Computed values

When triclinic TeSe (P1, No. 1) (P1 ordering, 67% unlike pairs) is calculated with DFT-PBEsol, the energy relative to the C2 ordering with 100% unlike pairs is 5.253 meV atom⁻¹.

We ran DFT-PBEsol on monoclinic ZrGe2SiO8 (C2, No. 5) (C2 ordering, 50% unlike pairs) and found that its energy relative to the C2 ordering with 100% unlike pairs is -4.016 meV atom⁻¹.

We ran WC on monoclinic ZnCdV2O7 (C2/m, No. 12) (C2 ordering, 67% unlike pairs) (remark: doubtful: it includes the strain energy of another functional's geometry) and found that its energy relative to the C2 ordering with 100% unlike pairs is -2.855 meV atom⁻¹.

When monoclinic YScSi2O7 (C2/m, No. 12) (C2 ordering, 67% unlike pairs) is calculated with DFT-r2SCAN, the energy relative to the C2 ordering with 100% unlike pairs is 0.974 meV atom⁻¹.